Computed values

Task: estimate the HSE result for rhombohedral ordered Mg<sub>0.4</sub>Cd<sub>0.6</sub>Se [R-3m] (lattice parameters set to Mg<sub>2</sub>Cd<sub>3</sub>S<sub>5</sub> values).
Answer: computed VBM–CBM gap 1.21 eV

Task: estimate the HSE result for trigonal Ga<sub>2</sub>AlPSb<sub>2</sub> [P3m1] (uniaxial ε_[1-100] = +1.5%, ε<sub>⊥</sub> = 0).
Answer: computed VBM–CBM gap 0.00 eV